In experiments on GeTe (R3m), the optical gap is 0.8 eV (crystalline, approximate absorption edge, probably Burstein-shifted above the true gap). cubic GeTe (Fm-3m) was studied in HISS, where its calculated band gap equals 0.78 eV.
monoclinic ordered Sn0.5Ge0.5Se2 (C2) ([100] axis strained uniaxially by -2%) was studied in r2SCANh, where its calculated band gap equals 2.43 eV.